Within TASK, Ca4 N4 Sn1 in P-1 (remark: doubtful) is found to have a harmonic average of the effective mass of holes over crystal directions of 1.488 mₑ.
Ba2 Ca1 H6 in Fm-3m was studied in PET-OMAD-S+D3(BJ) (machine-learned potential), where its Voigt–Reuss–Hill shear modulus equals 18.29 GPa, its Young's modulus (Voigt–Reuss–Hill average) equals 45.40 GPa, its elastic tensor component C11 equals 62.70 GPa, its elastic tensor component C12 equals 12.54 GPa, its elastic tensor component C44 equals 14.77 GPa and its VRH Poisson's ratio equals 0.241.
Zn5S4Te in R3m was studied in HSE06, where its lowest q = 0 optical phonon frequency ν_opt (minus sign if imaginary) equals 38.38 1/cm.
Within LDA, ordered Al₀.₇₅Ga₀.₂₅Te₀.₅Se₀.₂₅S₀.₂₅ in Cm is found to have a mean atomic volume of 26.6 Å3/atom.
C3 Pb2 Sn3 in R3m was studied in rev-vdW-DF2, where its average DOS within approximately ±0.4 eV of the Fermi level equals 0.309 states/eV per atom.
Within r2SCAN, AgZnSO4F in C2/c is found to have a calculated VBM–CBM gap of 3.11 eV.
MgFePt2 in P4/mmm was studied in EAM (force field) (remark: doubtful: it relaxed to a cell whose proportions differ from the given one's by over 8%), where its mean atomic volume equals 15.1 Å3/atom.
Zr2RuRh in Fm-3m was studied in LDA, where its mean atomic volume equals 16.6 Å3/atom.
Within AM05, Br2 Fr1 K1 in R-3m is found to have a lowest q = 0 optical phonon frequency ν_opt (minus sign if imaginary) of 46.44 1/cm.
Ag2GaBSe4 in I-4 was studied in HSE06, where its calculated VBM–CBM gap equals 1.92 eV.
Within PBEsol, ordered CsAlSe₁.₅S₀.₅ in Pm is found to have a mean atomic volume of 36.1 Å3/atom.
Ir3Mg in Cmmm was studied in PET-MAD-S 1.6 (machine-learned potential), where its mean atomic volume equals 14.4 Å3/atom.
N3 Ti2 Y1 in I4/mmm was studied in HSE06, where its lowest q = 0 optical phonon frequency ν_opt (minus sign if imaginary) equals 173.8 1/cm.
Pt1 S3 Se3 Zr2 in P3m1 was studied in MACE-MPA-0+D3(BJ) (machine-learned potential), where its elastic tensor component C44 equals 11.61 GPa and its VRH Poisson's ratio equals 0.271.
Mg4ZnSe5 in R3m (at 1.5 GPa) was studied in HSE06, where its mean atomic volume equals 25.0 Å3/atom.
Within PBEsol, ordered Sr₀.₅Ca₀.₅PtGa₂ in Amm2 is found to have a mean atomic volume of 19.9 Å3/atom.